ωB97X-D3(BJ) predicts that the reactant complex of the gas-phase protolysis Cu(iPr-amd) + HCOOH → Cu(HCOO) + HiPr-amd (singlet; HiPr-amd: N,N'-diisopropylacetamidine, iPr-amd: N,N'-diisopropylacetamidinate) has an entropy relative to the separated reactants at 298 K and 1 bar of -173.7 J/(mol K) and a net Hirshfeld charge on the first reactant moiety of -0.15 e.
ωB97X-D3(BJ) gives the product complex of the gas-phase ligand exchange CrO2Cl2 + Zn(C2H5)2 → CrO2(C2H5)Cl + Zn(C2H5)Cl (singlet) an entropy relative to the separated reactants at 298 K and 1 bar of -166.1 J/(mol K) and a net Hirshfeld charge on the first reactant moiety of -0.34 e.